DFT results

Formula & Space group & System & Theory & Remark & Binding energy of interstitial chlorine to the vacancy excluding ZPE (positive for attraction) [eV] & Trapping energy of interstitial chlorine at the vacancy (positive if trapping is favourable, including r2SCAN zero-point energy) [eV] \\
\hline
IrSi & Pnma & Cl trapped at a vacancy of Ir, Cl next to 4 Si and 1 Ir & r2SCAN+rVV10 on rescaled r2SCAN geometries & not checked against measurements; the small cell strains the interstitial, raising its energy & 3.44 & 3.46 \\
RuO2 & P42/mnm & Cl bound to the Ru vacancy, Cl in 1-fold O coordination & PBEsol on rescaled r2SCAN geometries & not checked against measurements; run without spin, though r2SCAN would give the crystal moments & 3.23 & 3.24 \\